Compound & Case & Theory & Remark & Result \\
\hline
amorphous In2O3 & H atom (of a hydroxyl; nearest O at 0.978 and 2.22 Å; its O has In at 2.27 Å (which has 6 O), In at 2.33 Å (6 O)) at interstitial H (charge +1; as a hydroxyl; nearest metals In at 2.6 Å, In at 2.8 Å, In at 2.9 Å, In at 3.2 Å and In at 3.3 Å) & LAK on r²SCAN geometries & such values missed their lab check, which had only other elements; a learned potential made the glass & quadrupole coupling C_Q of ²H 0.266 MHz; field-gradient asymmetry η 0.04 \\
reaction HCl* → Cl* + H* on Mo/Si-terminated tetragonal MoSi2(110) & - & optB88-vdW//rev-vdW-DF2 & the same calculation in rev-vdW-DF2 missed its lab check; the saddle is mainly another motion than the bond's breaking & activation barrier from the adsorbed reactant 0.04 eV; energy of the transition state relative to the gas-phase reactant -0.47 eV \\
hexagonal La$_{2}$O$_{3}$ & substitutional Zr on the La site (Zr$_{La}$), spin state with total moment 0 μB for defect charge +1 and 1 μB for defect charge 0, metastable form of the defect at charge +1 & r2SCAN & such values missed their lab check & relaxation energy (charge +1, from the geometry of charge 0) 0.99 eV; Huang Rhys factor (charge +1, from the geometry of charge 0) 28; effective phonon energy (charge +1, along the +1/0 configuration coordinate) 29 meV; effective phonon energy (charge 0, along the +1/0 configuration coordinate) 26 meV \\
gaseous InMe(NHMe)⁻ & anion of: methyl(methylamido)indium & ωB97M-V//ωB97X-D3(BJ) & - & ground-state spin multiplicity 1 \\
Pca2₁ Hf$_{0.5}$Zr$_{0.5}$O$_{2}$ with In on 12.5% and Ta on 12.5% of the cation sites & unstressed, disorder represented by a single Hf$_{12}$Zr$_{12}$In$_{4}$Ta$_{4}$O$_{64}$ quasirandom cell & HSE06 & not checked against measurements & Hill bulk modulus 179 GPa; Hill shear modulus 102 GPa \\
CH$_{3}$NH$_{2}$* dissociation to CH$_{3}$* and NH$_{2}$* on the silicon-terminated (021) surface of C49-phase TiSi$_{2}$ (a < c < b setting) & - & optB88-vdW//rev-vdW-DF2 & the same calculation in rev-vdW-DF2 missed its lab check & activation barrier from the adsorbed reactant 1.41 eV; energy of the transition state relative to the gas-phase reactant 0.41 eV \\
reaction in water with reactants Si(CH$_{3}$)$_{3}$(OSiH$_{3}$) and H$_{2}$SO$_{4}$ and products Si(CH$_{3}$)$_{3}$(OS(O)$_{2}$(OH)) and SiH$_{3}$(OH) & un-ionized molecules at 1 M in pure water, without explicit solvation & ωB97M-V/C-PCM//B3LYP-D4 & checked against only a few measurements & Gibbs energy of reaction at 25 °C -0.6 kJ/mol \\
Mg-segregated Cu(111)/Ru(0001) coincidence interface & one solute atom per 0.72 nm², with Ru strained -2.7% and -2.7% to fit a 13:12 surface-cell match at 16.1° rotation & PBEsol & the same calculation in r2SCAN missed its lab check; an idealized interface, with no sites tried inside the Ru; the conductor would break within itself first & Rice-Wang change in the work of separation per solute atom (negative if embrittling) (solute on the Ru fracture surface) -0.47 eV \\